| Compound | Space group | System | Functional | Remark | Result |
|---|---|---|---|---|---|
| Cl8 Cs2 Sr3 | C2/m, No. 12 | O in an interstitial position (O(i)) | r2SCAN+rVV10 | - | binding energy of an extra oxygen atom to the host lattice -0.72 eV; partial atomic volume of a single added O atom -7.9 Å³; ΔM_tot of the cell on adding one O atom 0.00 Bohr magnetons |
| Al7 Cu1 Sr2 | P-4m2, No. 115 | O in an interstitial position (O(i)) | r²SCAN | - | binding energy of an extra oxygen atom to the host lattice 4.36 eV; partial atomic volume of a single added O atom 8.3 Å³; ΔM_tot of the cell on adding one O atom 0.00 Bohr magnetons |
| Ag3 Ga1 Mg2 | Cmmm, No. 65 | O in an interstitial position (O(i)) | r²SCAN | - | binding energy of an extra oxygen atom to the host lattice 2.88 eV; partial atomic volume of a single added O atom 7.7 Å³; ΔM_tot of the cell on adding one O atom 0.00 Bohr magnetons |
| Hg1 Sb2 | P-3m1, No. 164 | O in an interstitial position (O(i)) | r2SCAN+rVV10 | - | binding energy of an extra oxygen atom to the host lattice 1.09 eV; partial atomic volume of a single added O atom 20.9 Å³; ΔM_tot of the cell on adding one O atom 0.00 Bohr magnetons |
| N4 Ta1 Y3 | Cmmm, No. 65 | O in an interstitial position (O(i)) | GGA-PBEsol | - | binding energy of an extra oxygen atom to the host lattice 1.72 eV; partial atomic volume of a single added O atom 12.6 Å³; ΔM_tot of the cell on adding one O atom 0.00 Bohr magnetons |
| Cu3 O1 Zr3 | Fd-3m, No. 227 | O interstitial (O(i)) | r²SCAN | - | binding energy of an extra oxygen atom to the host lattice 5.64 eV; partial atomic volume of a single added O atom 1.8 Å³; ΔM_tot of the cell on adding one O atom 0.00 Bohr magnetons |
| Ni6SiB2 | Immm | interstitial O | r²SCAN | - | binding energy of an extra oxygen atom to the host lattice -0.54 eV; partial atomic volume of a single added O atom 9.8 Å³; ΔM_tot of the cell on adding one O atom 0.00 Bohr magnetons |
| B2 Co9 Si4 | I-42m, No. 121 | O in an interstitial position (O(i)) | r²SCAN | - | binding energy of an extra oxygen atom to the host lattice -0.08 eV; partial atomic volume of a single added O atom 9.1 Å³; ΔM_tot of the cell on adding one O atom 2.59 Bohr magnetons |
| Nb1 W5 | Cmmm, No. 65 | O in an interstitial position (O(i)) | r²SCAN | - | binding energy of an extra oxygen atom to the host lattice 0.55 eV; partial atomic volume of a single added O atom 9.4 Å³; ΔM_tot of the cell on adding one O atom 0.00 Bohr magnetons |
| Ru6 Sc5 W1 | Cmmm, No. 65 | O in an interstitial position (O(i)) | r²SCAN | - | binding energy of an extra oxygen atom to the host lattice 3.45 eV; partial atomic volume of a single added O atom 7.6 Å³; ΔM_tot of the cell on adding one O atom 0.00 Bohr magnetons |
| Pb3SnTe4 | P4/mmm | interstitial O | r2SCAN+rVV10 | - | binding energy of an extra oxygen atom to the host lattice 0.89 eV; partial atomic volume of a single added O atom 17.7 Å³; ΔM_tot of the cell on adding one O atom 0.00 Bohr magnetons |
| Hf8 N5 | P-4m2, No. 115 | O in an interstitial position (O(i)) | r²SCAN | - | binding energy of an extra oxygen atom to the host lattice 4.70 eV; partial atomic volume of a single added O atom -0.3 Å³; ΔM_tot of the cell on adding one O atom 0.00 Bohr magnetons |
| Hg2 Te3 Zn1 | Cc, No. 9 | O in an interstitial position (O(i)) | r2SCAN+rVV10 | - | binding energy of an extra oxygen atom to the host lattice 0.58 eV; partial atomic volume of a single added O atom 13.0 Å³; ΔM_tot of the cell on adding one O atom 0.00 Bohr magnetons |
| Hf5CN4 | R-3m | interstitial O | r²SCAN | - | binding energy of an extra oxygen atom to the host lattice 1.18 eV; partial atomic volume of a single added O atom 12.2 Å³; ΔM_tot of the cell on adding one O atom 0.00 Bohr magnetons |
| ordered CdTe0.5Se0.5 | P-4m2, No. 115 | O in an interstitial position (O(i)) | r2SCAN+rVV10 | - | binding energy of an extra oxygen atom to the host lattice 0.20 eV; partial atomic volume of a single added O atom 7.9 Å³; ΔM_tot of the cell on adding one O atom 0.00 Bohr magnetons |
| Mg1 N1 Zr2 | R-3m, No. 166 | O in an interstitial position (O(i)) | GGA-PBEsol | - | binding energy of an extra oxygen atom to the host lattice 4.69 eV; partial atomic volume of a single added O atom -6.2 Å³; ΔM_tot of the cell on adding one O atom 0.00 Bohr magnetons |
| Fe14AlGe | Cmmm | interstitial O | r²SCAN | - | binding energy of an extra oxygen atom to the host lattice 1.42 eV; partial atomic volume of a single added O atom 10.5 Å³; ΔM_tot of the cell on adding one O atom 1.7 Bohr magnetons |
| YCoW2O8 | P1 | interstitial O | r2SCAN+U | - | binding energy of an extra oxygen atom to the host lattice 1.44 eV; partial atomic volume of a single added O atom 7.0 Å³; ΔM_tot of the cell on adding one O atom 2 Bohr magnetons; magnitude of the volume change on inserting one O atom 7.04 Å³ |
| As3 N1 Sn2 Zn2 | C2, No. 5 | O in an interstitial position (O(i)) | r²SCAN | - | binding energy of an extra oxygen atom to the host lattice 1.13 eV; partial atomic volume of a single added O atom 9.7 Å³; ΔM_tot of the cell on adding one O atom 0.00 Bohr magnetons |
| ordered MgTe0.5Se0.5 | R3m, No. 160 | O in an interstitial position (O(i)) | r2SCAN+rVV10 | may include the filling of a band | binding energy of an extra oxygen atom to the host lattice 1.12 eV |
| Fe3 Pd1 | Fm-3m, No. 225 | O in an interstitial position (O(i)) | r²SCAN | with a doubt in its output | binding energy of an extra oxygen atom to the host lattice 0.91 eV |
| C4 Nb4 Ta1 | I4/m, No. 87 | O in an interstitial position (O(i)) | r²SCAN | - | binding energy of an extra oxygen atom to the host lattice 2.78 eV; partial atomic volume of a single added O atom 1.9 Å³; ΔM_tot of the cell on adding one O atom 0.00 Bohr magnetons |
| C3 N2 Zr5 | R-3m, No. 166 | O in an interstitial position (O(i)) | r²SCAN | - | binding energy of an extra oxygen atom to the host lattice 0.74 eV; partial atomic volume of a single added O atom 10.8 Å³; ΔM_tot of the cell on adding one O atom 0.00 Bohr magnetons |
| Al2 Co1 | Fd-3m, No. 227 | O in an interstitial position (O(i)) | r²SCAN | - | binding energy of an extra oxygen atom to the host lattice 2.87 eV; partial atomic volume of a single added O atom 9.0 Å³; ΔM_tot of the cell on adding one O atom 0.32 Bohr magnetons |
| N3 Zr4 | C2/m, No. 12 | O in an interstitial position (O(i)) | r²SCAN | - | binding energy of an extra oxygen atom to the host lattice 5.18 eV; partial atomic volume of a single added O atom -0.6 Å³; ΔM_tot of the cell on adding one O atom 0.00 Bohr magnetons |
| ordered TiGe0.25Si1.75 | I212121, No. 24 | O in an interstitial position (O(i)) | r²SCAN | - | binding energy of an extra oxygen atom to the host lattice 1.27 eV; partial atomic volume of a single added O atom 12.3 Å³; ΔM_tot of the cell on adding one O atom 0.00 Bohr magnetons |
| C5 Hf6 | C2/m, No. 12 | O in an interstitial position (O(i)) | r²SCAN | - | binding energy of an extra oxygen atom to the host lattice 5.76 eV; partial atomic volume of a single added O atom -2.0 Å³; ΔM_tot of the cell on adding one O atom 0.00 Bohr magnetons |
| As1 Cu1 Mn1 | Pnma, No. 62 | O in an interstitial position (O(i)) | r²SCAN | may include the filling of a band, with a doubt in its output | binding energy of an extra oxygen atom to the host lattice 1.07 eV |
| Mn3 Ni2 O8 | C2/m, No. 12 | O interstitial (O(i)) | GGA-PBEsol | - | binding energy of an extra oxygen atom to the host lattice -2.15 eV; partial atomic volume of a single added O atom 9.6 Å³; ΔM_tot of the cell on adding one O atom 0.00 Bohr magnetons; magnitude of the volume change on inserting one O atom 9.61 Å³ |
| Cd2 Hg2 Mg1 Te5 | I-4m2, No. 119 | O in an interstitial position (O(i)) | r2SCAN+rVV10 | - | binding energy of an extra oxygen atom to the host lattice 1.27 eV; partial atomic volume of a single added O atom 3.3 Å³; ΔM_tot of the cell on adding one O atom 0.00 Bohr magnetons |
| Ba5 Co4 Mn1 O14 | P21, No. 4 | O interstitial (O(i)) | r2SCAN+U | - | binding energy of an extra oxygen atom to the host lattice -0.43 eV; partial atomic volume of a single added O atom 6.9 Å³; ΔM_tot of the cell on adding one O atom 0.00 Bohr magnetons; magnitude of the volume change on inserting one O atom 6.85 Å³ |
| Pt3Sn2Sb4 | Pm | interstitial O | r²SCAN | - | binding energy of an extra oxygen atom to the host lattice 1.01 eV; partial atomic volume of a single added O atom 9.6 Å³; ΔM_tot of the cell on adding one O atom 0.00 Bohr magnetons |